Computed values

Within LAK on r2SCAN geometries, Ta-substituted α-Ga2O3 (R-3c, 1.56% Ta on the Ga site, 6.5×10²⁰ cm⁻³) (periodic array of neutral dopants, at the undoped r2SCAN lattice, site symmetry 1, no spin-orbit coupling) (remark: not checked against measurements; another form is close in energy, and other methods may prefer it) is found to have a mean energy of the second-lowest majority-spin Ta d level in the conduction band relative to the VBM of 5.16 eV, a minimum energy of the second-lowest majority-spin Ta d band within the conduction band, measured from the valence-band edge of 5.09 eV, a second-lowest majority-spin Ta d CB-level top, E − E_VBM of 5.27 eV, a filling of the second majority-spin Ta d level counted up from the lowest, in the conduction band of 0.0 % and a share on Ta of the second-lowest majority-spin Ta d level in the conduction band of 71 %.